* Ti8Al2C3N3 (P-3m1): PET-OMat-S (machine-learned potential) formation energy from the elements -1.16 eV per atom
* InAl3PAs3 (P3m1), (11-20) surface, 10.1 Å film: LDA (remark: doubtful: it includes the strain energy of another functional's geometry) specific surface energy 0.74 J/m2